[WC] RuHfSi (F-43m): density of states within about 0.2 eV of the Fermi level = 1.273 states/eV per atom, mean Fermi velocity = 3.046 10⁵ m/s
[PBE+SOC] TaTiGe2Si2 (F222): density of states within about 0.2 eV of the Fermi level = 0.289 states/eV per atom
[DFT-PBEsol] SnHfS4 (P4/mmm), under an applied pressure of 1 GPa: density of states within about 0.2 eV of the Fermi level = 0.524 states/eV per atom
[WC] In2AuSb2 (P-1), -1.5% biaxial strain parallel to (001): density of states within about 0.2 eV of the Fermi level = 0.383 states/eV per atom
[DFT (LDA)] TiMg (R-3m), keeping the MgHf lattice: density of states within about 0.2 eV of the Fermi level = 0.951 states/eV per atom, mean Fermi velocity = 2.564 10⁵ m/s
[DFT-PBE] BiInCu6 (Pmm2), +3% biaxial strain parallel to (001), zero out-of-plane strain: density of states within about 0.2 eV of the Fermi level = 0.307 states/eV per atom, energy relative to the unstrained cell = 15.76 meV/atom, mean in-plane stress, positive in tension = 5.270 GPa
[DFT (r2SCAN)] Fe2Co2Pd3Ni (P2/m), +1.6% biaxial strain in the (001) plane: density of states within about 0.2 eV of the Fermi level = 0.667 states/eV per atom, spin polarisation near the Fermi level = -61.62 %, largest spin moment on one atom = 3.244 μB
[LAK] CsCl-type ZnY: density of states within about 0.2 eV of the Fermi level = 0.802 states/eV per atom, mean Fermi velocity = 4.428 10⁵ m/s
[PW91] CdSe (Fm-3m) (remark: doubtful): density of states within about 0.2 eV of the Fermi level = 0.187 states/eV per atom
[DFT-PBEsol] NiCoGeSi (Pm): density of states within about 0.2 eV of the Fermi level = 0.369 states/eV per atom
[DFT-PBE] Au2LiSb2 (I4/mmm), under an applied pressure of 2 GPa (remark: doubtful): density of states within about 0.2 eV of the Fermi level = 0.389 states/eV per atom
[DFT-PBE] alpha-Ti (P63/mmc), +1.5% biaxial strain in the (0001) plane: density of states within about 0.2 eV of the Fermi level = 1.104 states/eV per atom, mean Fermi velocity = 2.688 10⁵ m/s, energy relative to the unstrained cell = 4.311 meV/atom, mean in-plane stress, positive in tension = 2.751 GPa
[DFT-PBEsol] AlLa3C (Pm-3m): density of states within about 0.2 eV of the Fermi level = 0.798 states/eV per atom, shear modulus (Hill average) = 34.69 GPa, Young's modulus (Hill average) = 87.19 GPa, elastic constant C11 = 108.5 GPa, elastic constant C12 = 35.28 GPa, elastic constant C44 = 33.45 GPa
[DFT (r2SCAN)] MoW (Cmmm): density of states within about 0.2 eV of the Fermi level = 0.486 states/eV per atom
[DFT-PBEsol] AuPd6Mg (P4/mmm), +4.5% biaxial strain parallel to (110): density of states within about 0.2 eV of the Fermi level = 1.039 states/eV per atom, energy relative to the unstrained cell = 47.61 meV/atom, mean in-plane stress, positive in tension = 10.96 GPa
[DFT (LDA)] Hg2STe (Pmmn): density of states within about 0.2 eV of the Fermi level = 0.440 states/eV per atom
[DFT-PBE] MnCo7 (P4/mmm), +2% biaxial strain in the (110) plane: density of states within about 0.2 eV of the Fermi level = 1.282 states/eV per atom, spin polarisation near the Fermi level = -72.29 %, largest spin moment on one atom = 3.083 μB, mean in-plane stress, positive in tension = 6.574 GPa
[SCAN] AuSbPI (P3m1): density of states within about 0.2 eV of the Fermi level = 0.485 states/eV per atom
[DFT (r2SCAN)] VNbC2 (R-3m): density of states within about 0.2 eV of the Fermi level = 0.424 states/eV per atom, mean Fermi velocity = 4.879 10⁵ m/s
[vdW-DF-cx] LaAu3 (Fm-3m) (remark: doubtful): density of states within about 0.2 eV of the Fermi level = 0.372 states/eV per atom
[PW91] Co4Ir2TaW (Amm2): density of states within about 0.2 eV of the Fermi level = 0.756 states/eV per atom, spin polarisation near the Fermi level = 6.11 %, largest spin moment on one atom = 0.252 μB
[WC] Sn2CuAuAg4 (Amm2): density of states within about 0.2 eV of the Fermi level = 0.269 states/eV per atom
[DFT (r2SCAN)] MnMoN (I-4m2) (remark: doubtful): density of states within about 0.2 eV of the Fermi level = 0.418 states/eV per atom, spin polarisation near the Fermi level = 19.31 %, largest spin moment on one atom = 3.127 μB
[DFT (LDA)] titanium diselenide (P-3m1), keeping the HfSe2 lattice (remark: doubtful): density of states within about 0.2 eV of the Fermi level = 0.292 states/eV per atom